Simulation summary

## OII-hafnium oxide, +2.4% (001) biaxial strain
r2SCAN meta-GGA results
unit-cell parameter a: 5.674 angstrom
b-axis length: 3.396 angstrom
c-axis length: 6.340 angstrom
mass density: 11.45 g/cc
mean NN distance: 2.119 angstrom
min. Hf–1NN distance: 2.116 angstrom
lab value: unstrained HfO2 (phase not stated): density = 10 g/cm³

## SnPb$_{2}$CGe$_{2}$ [I$\bar{4}$m2, no. 119], shear strain of +1.8% between the [001] and [110] directions
HSE06 hybrid DFT results
average DOS within approximately ±0.2 eV of the Fermi level: 0.175 states/eV per atom
E$_{strain}$: 0.983 meV/atom
shearing stress: 0.687 GPa

## LaRhPt [Imma, no. 74]
HSE12s results
calculated bandgap: 0.00 eV

## BaMgPtGe$_{2}$ [I$\bar{4}$m2, no. 119]
DFT (PBEsol) results
remark: without LO-TO splitting
ω$_{max}$(Γ): 277 cm^-1

## Zr$_{6}$RhNi [Pm$\bar{3}$, no. 200], in the Nb$_{6}$RhNi lattice
r2SCAN+rVV10 results
average DOS within approximately ±0.2 eV of the Fermi level: 0.946 states/eV per atom

## RhAl$_{3}$ [Cmcm, no. 63]
r2SCAN meta-GGA results
average DOS within approximately ±0.2 eV of the Fermi level: 0.341 states/eV per atom

## LuCuO2 [P63/mmc], -1.5% biaxial strain in the (10-10) plane
optB88-vdW results
E$_{strain}$: 5.491 meV/atom
avg. in-plane stress (+ = tension): -4.199 GPa

## Zn$_{2}$Si$_{2}$P$_{3}$Sb [C2, no. 5]
DFT (PBEsol) results
v$_{t}$ (polycrystal): 3.421 km s⁻¹
Debye characteristic temperature from elastic data: 413.2 K

## Nb$_{3}$B$_{2}$ [P4/mbm, no. 127]
HISS results
remark: without LO-TO splitting
ω$_{max}$(Γ): 676 cm^-1

## Ba$_{2}$SnO$_{4}$ (barium orthostannate) [Pbam, no. 55]
DFT (PBEsol) results
harmonic average of the effective mass of holes over crystal directions: 1.479 m_e
Voigt–Reuss–Hill shear modulus: 37.19 GPa
VRH Young's modulus: 99.14 GPa
isotropic Poisson ratio (VRH): 0.333
isotropic aggregate V$_{P}$: 4.762 km s⁻¹

## InGa$_{2}$N$_{2}$Sb [Cm, no. 8]
HSE06 hybrid DFT results
remark: doubtful
average DOS within approximately ±0.4 eV of the Fermi level: 0.123 states/eV per atom

## Au$_{2}$AgZn [P4/mmm, no. 123]
WC results
cell volume per atom: 16.3 A^3/atom